DFT results

| compound | space group | functional | remark | mixing enthalpy with respect to Pmma CdZnSnO4 and Pmma CdZnGeO4 [meV atom⁻¹] |
|---|---|---|---|---|
| Cd2Zn2SnGeO8 | No. 25 | PW91 | doubtful: it includes the strain energy of another functional's geometry | 7.029 |